- Ni$_{2}$RuPdGe$_{2}$Si$_{2}$ in Pm, #6, SL with (m, n) = (2, 2): PBE average distance d$_{avg}$ from Ru to the 5 nearest atoms 2.465 angstrom, average distance d$_{avg}$ from Pd to the 5 nearest atoms 2.534 angstrom